Computed values

Within HSE06 on r²SCAN geometries, an O atom (bonded to 2 In, 1 Ga and 1 Zn; 2.84 Å from the defect) at an O vacancy holding one H (charge +1; as H on metal; the missing O was bonded to 2 In, 1 Ga and 1 Zn; nearest metals Zn at 2.1 Å, Ga at 2.2 Å, In at 2.6 Å, In at 2.7 Å and Ga at 3.3 Å) in a-InGaZnO4 (low density, 4.75 g/cc) (remark: such values missed their lab check; a learned potential made the glass) is found to have a ¹⁷O C_Q of 3.24 MHz.